pyrite-type RhSe2 (space group No. 205) by r2SCAN meta-GGA → real part of the relative permittivity at 633 nm 12, optical dielectric constant (imaginary part, 633 nm) 6.0
ScHf3Ir12 (space group No. 123) by r2SCAN meta-GGA → real part of the relative permittivity at 633 nm -0.33, optical dielectric constant (imaginary part, 633 nm) 24
LaCuSn (space group No. 216) by r2SCAN meta-GGA → real part of the relative permittivity at 633 nm 6.6, optical dielectric constant (imaginary part, 633 nm) 17
HfRhPdPt (space group No. 47) by r2SCAN meta-GGA → real part of the relative permittivity at 633 nm 18, optical dielectric constant (imaginary part, 633 nm) 23
Sc4SnGeC (space group Cmcm) by r2SCAN meta-GGA → real part of the relative permittivity at 633 nm 6.9, optical dielectric constant (imaginary part, 633 nm) 20
Ca3Ag2Si4 (space group No. 12) by r2SCAN meta-GGA → real part of the relative permittivity at 633 nm 6.2, optical dielectric constant (imaginary part, 633 nm) 13
Sc2RuGa3 (space group P63/mmc) by r2SCAN meta-GGA → real part of the relative permittivity at 633 nm 4.6, optical dielectric constant (imaginary part, 633 nm) 22
Tl2RhBr6 (space group Fm-3m) by r2SCAN+rVV10 → real part of the relative permittivity at 633 nm 7.1, optical dielectric constant (imaginary part, 633 nm) 0.84
La5P4O (space group No. 79) by r2SCAN+rVV10 → real part of the relative permittivity at 633 nm 8.2, optical dielectric constant (imaginary part, 633 nm) 6.7
Au4GaSnSb2 (space group No. 139) by r2SCAN meta-GGA → real part of the relative permittivity at 633 nm -23, optical dielectric constant (imaginary part, 633 nm) 25
MgCu4Ag (space group No. 216) by r2SCAN meta-GGA → real part of the relative permittivity at 633 nm -15, optical dielectric constant (imaginary part, 633 nm) 7.7
Hf6AuSn2 (space group No. 189) by r2SCAN meta-GGA → real part of the relative permittivity at 633 nm -0.20, optical dielectric constant (imaginary part, 633 nm) 23
ScNb2Ga4 (space group No. 139) by r2SCAN meta-GGA → real part of the relative permittivity at 633 nm 4.4, optical dielectric constant (imaginary part, 633 nm) 14
ZrTaMoIr (space group No. 216) by r2SCAN meta-GGA → real part of the relative permittivity at 633 nm 10, optical dielectric constant (imaginary part, 633 nm) 29
SnVS2 (space group No. 166) by r2SCAN meta-GGA → real part of the relative permittivity at 633 nm 0.72, optical dielectric constant (imaginary part, 633 nm) 6.9
NbMn2Pt (space group No. 123) by r2SCAN meta-GGA → real part of the relative permittivity at 633 nm 6.4, optical dielectric constant (imaginary part, 633 nm) 29
Mg3Au2Sn (space group No. 123) by r2SCAN meta-GGA → real part of the relative permittivity at 633 nm -25, optical dielectric constant (imaginary part, 633 nm) 11
Li2BaSi (space group Pmmn) by r2SCAN meta-GGA → real part of the relative permittivity at 633 nm 9.4, optical dielectric constant (imaginary part, 633 nm) 14
Ba2NiCuSb2 (space group No. 187) by r2SCAN+rVV10 → real part of the relative permittivity at 633 nm 6.5, optical dielectric constant (imaginary part, 633 nm) 9.0
NbRh (space group No. 10) by r2SCAN meta-GGA → real part of the relative permittivity at 633 nm -6.0, optical dielectric constant (imaginary part, 633 nm) 28
La4RhPt (space group P21/m) by r2SCAN meta-GGA → real part of the relative permittivity at 633 nm -6.6, optical dielectric constant (imaginary part, 633 nm) 15
Ti2O (space group No. 63) by r2SCAN meta-GGA → real part of the relative permittivity at 633 nm -0.45, optical dielectric constant (imaginary part, 633 nm) 21
CuAgGa2 (space group No. 160) by r2SCAN meta-GGA → real part of the relative permittivity at 633 nm -22, optical dielectric constant (imaginary part, 633 nm) 18
Sc2NiAu3 (space group P4mm) by r2SCAN meta-GGA → real part of the relative permittivity at 633 nm 11, optical dielectric constant (imaginary part, 633 nm) 13
ZrRhP (space group No. 62) by r2SCAN meta-GGA → real part of the relative permittivity at 633 nm 9.0, optical dielectric constant (imaginary part, 633 nm) 27
Zr2Cd (space group I4/mmm) by r2SCAN meta-GGA → real part of the relative permittivity at 633 nm -3.2, optical dielectric constant (imaginary part, 633 nm) 22
Rh2Al9 (space group P21/c) by r2SCAN meta-GGA → real part of the relative permittivity at 633 nm 3.6, optical dielectric constant (imaginary part, 633 nm) 28
Mn6GeSi (space group P4/mmm) by r2SCAN meta-GGA → real part of the relative permittivity at 633 nm 3.2, optical dielectric constant (imaginary part, 633 nm) 25
Cs2AgPbF6 (space group No. 225) by r2SCAN meta-GGA → real part of the relative permittivity at 633 nm 0.49, optical dielectric constant (imaginary part, 633 nm) 0.14
Pt3Cu4 (space group No. 148) by r2SCAN meta-GGA → real part of the relative permittivity at 633 nm -12, optical dielectric constant (imaginary part, 633 nm) 21
Mg6RhGa2 (space group No. 189) by r2SCAN meta-GGA → real part of the relative permittivity at 633 nm -19, optical dielectric constant (imaginary part, 633 nm) 28
BaPd4Ga6 (space group P-6m2) by r2SCAN meta-GGA → real part of the relative permittivity at 633 nm -14, optical dielectric constant (imaginary part, 633 nm) 16